Simulation summary

r2SCAN gives ZrCdCs2Se4 (Fddd) a volume per atom of 38 A^3/atom. r2SCAN gives LaNiO2 (P4/mmm) a magnetic moment of 0.0 μB/atom. r2SCAN predicts that Rb2PtF6 (P-3m1) has an ε∞ of 2.37, a minimum optical phonon frequency at q = 0 of 76 cm⁻¹ and a top of the phonon spectrum at Γ with the LO–TO correction applied of 604 cm⁻¹. r2SCAN gives Ga2SiO5 (P21/m) a magnetic moment of 0.0 μB/atom.